Calculated properties

all-amorphous HfO$_{2}$-on-InGaZn$_{4}$O$_{7}$ stack, Zn atom (bonded to 4 O at 1.91 to 2.07 Å; 2.3 Å from the defect's centre; 1.5 Å into the amorphous HfO2 from the interface) at an O vacancy (charge +2; 3.1 Å into the amorphous HfO2 from the interface) in a stack
functional: PBEsol ΔSCF on HSE06 geometries
remark: atoms' shifts narrowly missed their lab check; one small model of the interface; includes a wider rearrangement of the stack
Zn 2p core-level shift (CLS) referenced to the same atom in the defect-free cell: 0.42 eV
Zn 2p binding-energy shift excluding final-state screening, vs. the same atom with no defect: 0.56 eV
ΔE$_{B}$^final(Zn 2p), screening term only, vs. the same atom without the defect: -0.14 eV

indium zinc oxide (amorphous, 1 In per 2 Zn), Zn atom (neighbours O at 1.90, 2.02 and 2.05 Å; H at 1.60 Å; nearest metal Zn at 2.92 Å; 1.6 Å from the defect) at interstitial H (charge -1; as H on metal; nearest metals Zn at 1.6 Å, In at 2.2 Å, Zn at 2.4 Å, In at 3.1 Å and Zn at 3.1 Å)
functional: HSE06 ΔSCF on r2SCAN geometries
remark: not checked against measurements; a learned potential made the glass; usually not the lowest form at this charge; without the cell's charged background, about 0.2 eV higher per unit of positive charge
core-electron binding energy shift ΔCEBE of Zn 2p from the Zn mean in the defect-free film: -0.15 eV

amorphous InGaZnO_x (In/Ga/Zn molar ratio 2/1/3), nearest metal to an H on metal at an O vacancy holding one H (charge +1)
functional: r2SCAN ΔSCF
remark: not checked against measurements; a learned potential made the glass; without the cell's charged background, about 0.2 eV higher per unit of positive charge; some sites include a lasting rearrangement of the glass
lowest shift in Zn 2p core-electron binding energy (ΔCEBE) among 10 zinc sites, measured from the zinc mean in the defect-free film: -0.21 eV
XPS binding-energy shift of Zn 2p from the zinc average in the defect-free film (highest value among 10 sites where the probed atom is Zn): 0.59 eV

indium zinc oxide (amorphous, 1 In per 5 Zn), Zn atom (neighbours O at 1.96, 1.97 and 1.97 Å; H at 1.63 Å; nearest metal Zn at 2.86 Å; 1.63 Å from the defect) at interstitial H (charge -1; as H on metal; nearest metals Zn at 1.6 Å, In at 1.9 Å, Zn at 2.2 Å, Zn at 3.1 Å and In at 3.2 Å)
functional: HSE06 ΔSCF on r2SCAN geometries
remark: not checked against measurements; a learned potential made the glass; usually not the lowest form at this charge; includes a lasting rearrangement of the glass; without the cell's charged background, about 0.2 eV higher per unit of positive charge
core-electron binding energy shift ΔCEBE of Zn 2p from the Zn mean in the defect-free film: 0.40 eV